{"compound": "BaAlGe", "space_group": "P-6m2", "system": "r2SCAN structure", "method": "PBEsol + Boltzmann transport with a constant relaxation time", "remark": "the same calculation in r2SCAN missed its lab check on Hall coefficients for a constant mean free path; the lattice has imaginary phonons at 295 K in one or more functionals; so anisotropic that a polycrystal's value can lie far from the mean", "weak-field ordinary Hall coefficient at 295 K with the magnetic field along the a axis [×10⁻¹⁰ m³/C]": 3.52, "low-field ordinary Hall coeff. (295 K, B ∥ c, n-type negative) [×10⁻¹⁰ m³/C]": -3.06, "ordinary RH at 295 K (low-field limit, directional average, negative if electron-like) [×10⁻¹⁰ m³/C]": 1.33}
{"compound": "m-zirconia", "system": "argon hopping between interstitial positions, path: the lowest for long-range travel within one plane, charge 0", "method": "HSE06 hybrid DFT", "remark": "not checked against measurements", "Em [eV]": 2.38, "volume of migration, defined as +∂Em/∂p [Å^3]": 10.0, "dE_m/dε for in-plane biaxial strain, (001) plane (ε > 0 in tension) [meV/%]": -201, "change in migration barrier per unit tensile strain, uniaxial stress along [100] [meV/%]": -76}
{"compound": "otherwise H-covered 4H-SiC(0001) with bilayer steps", "system": "reaction SiH2Cl2(g) → SiHCl2* + H* (dissociative adsorption) at two neighbouring atoms of a step's edge (bare C and bare C), 2.62 nm² cell", "method": "HSE06-D3(BJ)//r2SCAN+rVV10", "remark": "not checked against measurements", "ΔE_ads before reaction (negative if bound) [eV]": -0.45, "energy of the product relative to the separated reactants [eV]": -4.10}
{"compound": "InGaZnO4", "space_group": "P2/m", "system": "Mg on Zn's site next to Si on Ga's site, Ga and Zn ordered in rows, charge +1, atom: Si with 4 O at 1.63 to 1.68 Å, part of the defect", "method": "PBEsol ΔSCF on r2SCAN geometries", "remark": "such values missed their lab check; the frozen core may make Si's shifts 10 to 20% too large", "Si 2p core-level shift with respect to Si_Ga in the +1 charge state [eV]": 0.00}
{"compound": "gas-phase dissociative electron attachment e⁻ + Ge(vinyl) → Ge⁻ + C2H3", "method": "CCSD(T)//ωB97X-D3(BJ)", "remark": "not checked against measurements", "0 K thermochemical limit for the reaction [eV]": 1.71}
{"compound": "vacuum-separated HfO2 (-111) slab containing 5 cation layers and constructed from the monoclinic structure (space group P21/c)", "system": "surface oxygen replaced by fluorine (2 F per O), 2 O exchanged per side per 44 Å²", "method": "one-shot HSE06 on r2SCAN+rVV10 orbitals and geometries", "remark": "this method missed its lab check; the k-mesh can miss a band edge", "ionization energy from the bulk VBM averaged over both surfaces [eV]": 9.05}
{"compound": "La2Ni2I", "space_group": "No. 187", "system": "r2SCAN-relaxed structure", "method": "LAK", "remark": "without dispersion, so weakly bound layers or chains may lie too far apart", "vF (Fermi-surface average) [×10⁵ m/s]": 2.75}
{"compound": "gas-phase dissociative electron attachment e⁻ + GaMe2(NH2) → GaMe(NH2)⁻ + CH3", "method": "CCSD(T)//ωB97X-D3(BJ)", "remark": "not checked against measurements", "0 K thermochemical limit for the reaction [eV]": 2.10}
{"compound": "amorphous Al2O3 with 7.2 F per nm²", "system": "ligand transfer F* + SiCl2(CH3)2 → Cl* + SiFCl(CH3)2, which hands Cl to a top Al atom (originally bonded to 2 O and 2 F), 1.11 nm² cell", "method": "r2SCAN+rVV10", "remark": "one patch of a glass that a learned potential made; the surface is metastable, as it has a lower form", "Bader charge of the reacting Al at the TS [e]": 2.60, "Bader charge of the reacting F at the TS [e]": -0.89, "Bader charge of the reacting Si at the TS [e]": 2.94, "Bader charge of the reacting Cl at the TS [e]": -0.79}
{"compound": "Cu(111) (clean surface)", "system": "reaction HfCl4 → HfCl3* + Cl* at a full inhibitor layer of pyrrole (bound by pyrrole → C4H4N* + ½ H2; 4.0 per nm²), less one molecule per cell,, 1.48 nm² periodic slab, gas held at 10 Pa", "method": "transition-state theory on r2SCAN+rVV10", "remark": "not checked against measurements; an unconfirmed saddle; the inhibitors move aside, over an unknown barrier; with estimated vibrations", "Arrhenius activation energy at 250 °C, relative to the adsorbed state [eV]": 1.13, "log10 of the first-order pre-exponential factor for reaction of the adsorbed species in s⁻¹ at 250 °C": 13.1, "log10(k/s⁻¹) from the adsorbed state at 250 °C": 2.2, "log10 of the reverse rate constant in s⁻¹ at 250 °C": 5.0, "log10 of the forward rate per site in s⁻¹ at 250 °C, ignoring the reverse reaction": 2.2}
{"compound": "monoclinic (P21/c) Hf0.5Zr0.5O2 with La on 6.25% of the cation sites and compensating vacancies on 1.56% of the O sites", "system": "clamped to the polar phase's (001) plane at +2% biaxial strain, in its own lowest orientation, one quasi-random Hf15Zr15La2O63 cell", "method": "r2SCAN+rVV10", "CN_eff(La)": 6.1, "mean bond distance of La to its bonded neighbours [angstrom]": 2.355, "CN_eff(Hf)": 6.6, "mean bond distance of Hf to its bonded neighbours [angstrom]": 2.126, "CN_eff(Zr)": 6.5, "mean bond distance of Zr to its bonded neighbours [angstrom]": 2.137}
{"compound": "the reaction cyclo[C(CC)CCCCHCH]* → CCHCHC(CC)CC* on Ru(10-11)", "method": "r2SCAN+rVV10//rev-vdW-DF2", "remark": "the same calculation in rev-vdW-DF2 missed its lab check", "activation barrier relative to the adsorbed reactant [eV]": 0.82}
{"compound": "the reactant complex of the gas-phase protolysis GaF3 + CH3OH → Ga(CH3O)F2 + HF", "system": "singlet", "method": "PBE0-D3(BJ)//ωB97X-D3(BJ)", "remark": "not checked against measurements", "H − H(separated reactants) at 298 K [kJ mol⁻¹]": -116.2}
{"compound": "reaction Rh(CH2CHCHCH2)Cp(g) + 47/4 O2(g) → Rh(s) + 9 CO2(g) + 11/2 H2O(g)", "method": "CCSD(T) with measured sublimation enthalpies", "reaction enthalpy at 298 K [eV]": -53.45}
{"compound": "the gas-phase ion-pair formation e⁻ + TiCl4(OMe2) → TiCl3(OMe2)⁺ + Cl⁻ + e⁻", "method": "PBE0-D3(BJ)//ωB97X-D3(BJ)", "remark": "not checked against measurements", "0 K thermochemical limit for the reaction [eV]": 6.73}
{"compound": "quartz (silica)", "space_group": "No. 154", "system": "defect pair of hydrogen at an interstitial site and arsenic at the silicon position, charge -1, spin 1/2, about C1 symmetry, nucleus: As with 3 O at 1.87 to 1.98 Å, part of the defect and with the most spin", "method": "PBEsol on HSE06 geometries", "remark": "this charge is never the stable one", "eQV_zz/h at the ⁷⁵As nucleus [MHz]": -249, "Voronoi spin population of the atom [electrons]": 0.645}
{"compound": "BH2I adsorbed on Mo(321)", "method": "rev-vdW-DF2", "shortest B–Mo bond length between adsorbate and surface [angstrom]": 2.24, "shortest H–Mo bond length between adsorbate and surface [angstrom]": 1.97, "shortest I–Mo bond length between adsorbate and surface [angstrom]": 2.83, "d(B–H) in the adsorbate [angstrom]": 1.27, "d(B–I) in the adsorbate [angstrom]": 2.44}
{"compound": "OSG network (SiCOH) of composition Si27C18O45H54 with 1.5 silicon atoms per CH3 group", "system": "reaction Si-CH3 + H2O → Si-OH + CH4 of one molecule with one Si-CH3 bond, a single 1.84 Å bond, picked for its low product energy, between the attacked Si (bound to 3 O, 1 C) and the leaving C (bound to 3 H, 1 Si, angles to the bond 107°, 112°, 113°)", "method": "rev-vdW-DF2 on r2SCAN+rVV10 geometries", "remark": "the same calculation in r2SCAN+rVV10 missed its lab check on reaction energies; the glass is a bond-switching model", "E(reacted glass) + E(gas-phase by-product) − E(pristine glass) − E(gas-phase reactant) [eV]": -1.24}
{"compound": "bare, unpassivated (110) NiAl", "system": "C atom (bonded to 3 H and C) of intact adsorbed BuSH, areal coverage of 1.08 per square nanometer", "method": "RPBE ΔSCF on r2SCAN+rVV10 geometries", "remark": "not checked against measurements; the hole is probably overscreened in this small cell", "core-level C 1s binding-energy shift (relative to C bonded to 3 H and C in gaseous BuSH, after adding the adsorbate-free surface's work function) [eV]": -0.92}
{"compound": "NH2/NH-terminated β-Si3N4(0001) (6.0 NH2/nm², 6.0 NH/nm²)", "system": "etch step (*N)2(*NH)Si(CH3) + HF(g) + H2O(g) → (*N)2(*NH)SiF + CH4(g) + H2O(g) (HF replacing CH3, with H2O as the proton's relay), simulation box with 1.50 nm² in-plane area", "method": "transition-state theory on HSE06-D3(BJ)//r2SCAN+rVV10 with a ωB97M-V cluster correction", "remark": "r2SCAN+rVV10 missed its lab check on barriers", "log10 of the forward rate constant (s⁻¹) at 25 °C, starting from the adsorbed reactant": -23.4, "log10 of the forward rate constant (s⁻¹) at 250 °C, starting from the adsorbed reactant": -8.1, "log10 of the forward rate constant (s⁻¹) at 600 °C, starting from the adsorbed reactant": 0.1}
{"compound": "amorphous In-Ga-Zn oxide (In:Ga:Zn = 5:1:3)", "system": "Zn atom (bonded to 4 O; 3.26 Å from the defect) at interstitial H (charge +1; as a hydroxyl; nearest metals In at 2.5 Å, In at 2.7 Å, Zn at 2.8 Å, In at 2.9 Å and In at 3.0 Å)", "method": "HSE06 on r2SCAN geometries", "remark": "such values missed their lab check; a learned potential made the glass", "electric quadrupole interaction constant C_Q(⁶⁷Zn) [MHz]": 15.9}
{"compound": "diffusion of the O vacancy along the Σ5 (210)[001] symmetric tilt grain boundary in rock-salt MgO", "system": "charge +2", "method": "DFT (PBEsol)", "remark": "not checked against measurements; no finite-size charge correction", "migration barrier along [001] [eV]": 1.30, "migration barrier along [1-20] [eV]": 1.43, "minimum migration barrier over directions, relative to the bulk value [eV]": -0.78}
{"compound": "one Xe atom on free-standing graphene with a ten-atom hole (two fused rings) whose 8 rim atoms each carry one H", "method": "rev-vdW-DF2 on r2SCAN+rVV10 geometries", "remark": "r2SCAN+rVV10 missed its lab check on the few such cases measured", "adsorption energy E_ads in the physisorbed state (negative when bound) [eV]": -0.163}
{"compound": "gaseous TaHF2⁻", "system": "anion of: difluorohydridotantalum", "method": "ωB97M-V//ωB97X-D3(BJ)", "spin degeneracy of the electronic ground state": 2}